Calculated properties

## gaseous SnF4(CO), name: carbonyltetrafluorotin
binary-encounter-Bethe (BEB) theory on G0W0 levels//ωB97X-D3(BJ) results
remark: not checked against measurements
peak position of the electron-impact ionization cross section: 108 eV

## gaseous AlH2Br, name: bromodihydridoaluminium
binary-encounter-Bethe (BEB) theory on G0W0 levels//ωB97X-D3(BJ) results
remark: not checked against measurements
peak position of the electron-impact ionization cross section: 57 eV

## gaseous C2F3Br, name: bromotrifluoroethylene
binary-encounter-Bethe (BEB) theory on G0W0 levels//ωB97X-D3(BJ) results
remark: not checked against measurements
peak position of the electron-impact ionization cross section: 92 eV

## gaseous In(OH)(Me-amd)2, name: bis(N,N'-dimethylacetamidinato)(hydroxo)indium
binary-encounter-Bethe (BEB) theory on Hartree-Fock orbitals with an ωB97M-V threshold results
remark: not checked against measurements
peak position of the electron-impact ionization cross section: 80 eV